First-principles data

[PBE0] ZnCd2S3 (space group Cmc2_1) (remark: doubtful: it includes the strain energy of another functional's geometry): enthalpy of mixing ΔH_mix from the P63mc end members CdS and ZnS = 4.273 meV per atom